{"compound": "wurtzite GaN", "space_group": "P63mc", "system": "Mn on Ga's site next to interstitial H, in its lowest form at each charge", "method": "DFT (r2SCAN)", "remark": "the pair may not be bound; not checked against measurements", "lowest principal value of the force dipole tensor at defect charge q = +2, Fermi level at the top of the valence band (positive when it dilates the crystal) [eV]": 9.0, "intermediate principal value of the elastic dipole tensor (positive = expansive) for charge state +2, Fermi level at the VBM [eV]": 9.0, "highest elastic dipole principal value for the defect with charge +2, Fermi level at the top of the valence band (expansion positive) [eV]": 10.4}
{"compound": "the aqueous cleavage of the Mo-O bond of MoO2(OH)-OMoO2OH (a cluster model of MoO3) by F⁻", "system": "3 further explicit waters, etchant at 1 mol/L, a path on which the metal first binds the new group", "method": "ωB97M-V/SMD//B3LYP-D4", "remark": "this method missed its lab check; includes the metal's uptake of water; the metal may hold too few waters; forms with a further bridge, which can be much lower, were left out", "E_el(intermediate) − E_el(separated reactants) with the bond intact and a new non-H2O ligand on the metal [kJ mol⁻¹]": -141.4, "electronic energy of TS2 (Mo-O bond cleavage and H transfer) relative to the separated reactants [kJ mol⁻¹]": -87.3, "electronic energy of the product complex relative to the isolated reactants [kJ mol⁻¹]": -122.7}
{"compound": "InAlP2 (P-4m2) with Mg on 6.25% of the In sites (6.8×10²⁰ cm⁻³)", "system": "ordered alloy, periodic array of neutral dopants, at the undoped r2SCAN lattice, no spin-orbit coupling", "method": "DFT (r2SCAN)", "remark": "the same calculation in HSE06 missed its lab check", "rigid-band m*_opt of the dopant-free host at matched hole concentration [m₀]": 0.661, "bare plasma energy for the same number of holes in the rigid bands of the undoped host [eV]": 1.19}
{"compound": "monoclinic HfO2", "space_group": "P21/c", "system": "Si on Hf's site next to W on Hf's site, net spin 0 μB at charge +2 and 1 μB at charge +1", "method": "hybrid DFT (HSE06)", "(2+/+) level relative to the valence band maximum [eV]": 3.17, "(2+/+) level's depth below the conduction band minimum [eV]": 2.55}
{"compound": "the reaction Zr(CH3)* → Zr* + CH3* on Al-terminated D023-ZrAl3(110)", "method": "rev-vdW-DF2", "remark": "this method puts whole depositions too far uphill", "energy change of the surface reaction, each species adsorbed on its own [eV]": 0.36}
{"compound": "amorphous Zr2Al2O7", "system": "reaction Zr-O + HBr → Zr-Br + H-O of one molecule with one Zr-O bond, at one 2.03 Å bond picked for a low transition state, with the attacked Zr bonded to 7 O, and the leaving O to 1 Al and 2 Zr at angles of 104° and 129° to the bond, before the molecule comes", "method": "r2SCAN+rVV10", "remark": "a learned potential made the glass", "partial charge of the attacked zirconium from Bader analysis [e]": 2.66, "leaving O Bader charge [e]": -1.46}
{"compound": "reaction Cu(hfac)(cod)* → Cu(cod)* + hfac* on Al/Cu-terminated θ-CuAl2(101)", "system": "cod: 1,5-cyclooctadiene, hfac: hexafluoroacetylacetonate", "method": "r2SCAN+rVV10//rev-vdW-DF2", "remark": "the same calculation in rev-vdW-DF2 missed its lab check; it probably has a faster way to split", "activation energy (E_a) relative to the adsorbed reactant state [eV]": 0.52, "transition-state energy relative to the gas-phase reactant [eV]": -2.32}
{"compound": "a-GaZnO (Ga:Zn = 1:5)", "system": "O atom (bonded to 1 Ga and 2 Zn; 2.67 Å from the defect) at an O vacancy (charge 0; the missing O was bonded to 2 Ga and 1 Zn; nearest metals Ga at 1.3 Å, Ga at 1.5 Å, Zn at 2.6 Å, Zn at 3.1 Å and Zn at 3.1 Å)", "method": "HSE06 on r2SCAN geometries", "remark": "such values missed their lab check; a learned potential made the glass", "¹⁷O quadrupole coupling C_Q (eQV_zz/h) [MHz]": 2.47}
{"compound": "gaseous BMe3(SMe2)", "system": "name: (dimethyl sulfide)trimethylboron", "method": "PBE0-D3(BJ)//ωB97X-D3(BJ)", "remark": "not checked against measurements; the ion is at best metastable", "vertical detachment energy (VDE) of the anion as a loosely bound fragment complex [eV]": 2.88}
{"compound": "SiO₂(101) (α-cristobalite, 4.9 single silanols/nm²)", "system": "reaction O-Al(iBu)2* + H2O → O-Al(iBu)(OH)* + isobutane (co-reactant's ligand exchange; following O-H* + Al(iBu)3 → O-Al(iBu)2* + isobutane; the grafted Al is bonded to one O and one OH of the surface), periodic cell with a 1.63 nm² cross section", "method": "transition-state theory on rev-vdW-DF2//r2SCAN+rVV10", "remark": "r2SCAN+rVV10 missed its lab check on barriers", "log_10 r for barrier crossing from the gas phase (r in s⁻¹ per unoccupied site, p = 1 Torr, T = 300 °C)": 4.5, "log_10 r for barrier crossing from the gas phase (r in s⁻¹ per unoccupied site, p = 1 Torr, T = 400 °C)": 4.1, "log10 k for the surface reaction of the adsorbed reactant (k in s⁻¹, 100 °C)": 6.5, "log10 k for the surface reaction of the adsorbed reactant (k in s⁻¹, 200 °C)": 7.7, "log10 k for the surface reaction of the adsorbed reactant (k in s⁻¹, 300 °C)": 8.5, "log10 k for the surface reaction of the adsorbed reactant (k in s⁻¹, 400 °C)": 9.0}
{"compound": "the reaction Co(iPr-amd)2* → Co(CH3CH(CH3)NC(CH2)NCH(CH3)CH3)(iPr-amd)* + H* on Si-terminated CoSi2(111) precovered with 6.1 H per nm²", "system": "1.49 nm² cell, iPr-amd: N,N'-diisopropylacetamidinate", "method": "optB88-vdW//rev-vdW-DF2", "remark": "the same calculation in rev-vdW-DF2 missed its lab check on clean surfaces' barriers; the clean surface was searched harder than the layer", "ΔE_TS relative to the clean surface (gas-phase reference for both) [eV]": 0.58}
{"compound": "alpha-aluminum oxide", "system": "Ni in an interstitial position, charge +1, spin 1/2, about Ci symmetry, nucleus: Al with 6 O at 1.83 to 1.99 Å, 3.7 Å from the atom with the most spin, mean of 2 alike", "method": "hybrid DFT (HSE06)", "²⁷Al nuclear quadrupole coupling constant (NQCC) [MHz]": -3.84, "η_EFG": 0.55, "spin density integrated over the atom's Voronoi cell [electrons]": 0.000}
{"compound": "a-In–Ga–Zn–O with cation ratio In:Ga:Zn = 1:2:1", "system": "Zn atom (bonded to 4 O at 1.93 to 1.98 Å) (the lower in coupling of 2 such), quenched, defect-free, sample ID 7", "method": "DFT (r2SCAN)", "remark": "such values missed their lab check; a learned potential made the glass", "⁶⁷Zn quadrupolar coupling constant C_Q [MHz]": -15.2, "quadrupolar asymmetry": 0.76}
{"compound": "HfZrO₄ (HZO)", "space_group": "Pc", "system": "La–vacancy complex (La_Hf–V_O), polar orthorhombic phase, Hf and Zr in alternate (001) planes, charge +2, spin 1/2, on the O site with 2 Hf and 1 Zr at a mean 2.11 Å, about C1 symmetry, nucleus: O with 2 Hf at 2.05 to 2.12 Å and 1 Zr at 2.16 Å, 2.68 Å from the atom with the most spin", "method": "hybrid DFT (HSE06)", "remark": "the defect's images may have set the spin's place", "smallest-magnitude principal value of the ¹⁷O hyperfine tensor [MHz]": 0.47, "principal component of A(¹⁷O) with the second-largest magnitude [MHz]": 0.67, "oxygen-17 hyperfine interaction tensor eigenvalue farthest from zero [MHz]": -21.1, "core-polarization contribution to the ¹⁷O isotropic hyperfine coupling constant [MHz]": 6.01}
{"compound": "a-InGaO (In:Ga = 1:2)", "system": "Ga atom (bonded to 4 O; to 5 O without the defect; 3.17 Å from the defect) at an O vacancy holding one H (charge -1; as H on metal; the missing O was bonded to 2 In and 1 Ga; nearest metals Ga at 1.6 Å, In at 2.4 Å, In at 2.5 Å, Ga at 3.2 Å and Ga at 3.4 Å)", "method": "LAK on r2SCAN geometries", "remark": "such values missed their lab check; a learned potential made the glass; metals trap two of the electrons, and in HSE06 such forms are almost never as stable as charge +1; includes a lasting rearrangement of the glass", "⁷¹Ga quadrupole coupling C_Q (eQV_zz/h) [MHz]": -29.6}
{"compound": "gas-phase ligand exchange Rh(acac)(cod) + AlI3 → Rh(cod)I + Al(acac)I2", "system": "acac: acetylacetonate, cod: 1,5-cyclooctadiene", "method": "PBE0-D3(BJ)//ωB97X-D3(BJ)", "remark": "not checked against measurements; a far lower saddle may exist", "singlet TS enthalpy at 298 K with respect to the isolated reactants (step 2 of 2) [kJ mol⁻¹]": -139.8}